Simulation summary

Within DFT-r2SCAN, In$_2$O$_3$ in the Ia-3 structure with 3.12% substitution of In by Nb (9.5×10²⁰ cm⁻³) (neutral dopant in a periodic supercell, site coordinated by 6 O, undoped r2SCAN lattice parameters, site symmetry 2, without SOC) (remark: not checked against measurements; another form is close in energy, and other methods may prefer it) is found to have a mean energy of the lowest Nb d level in the conduction band (above the valence band edge) of 3.60 eV, a bottom of the lowest Nb d level in the conduction band (above the valence band edge) of 3.49 eV, a top of the lowest Nb d level in the conduction band (above the valence band edge) of 3.83 eV, a filling of the lowest Nb d level in the conduction band of 0.0 % and a share on Nb of the lowest Nb d level in the conduction band of 57 %.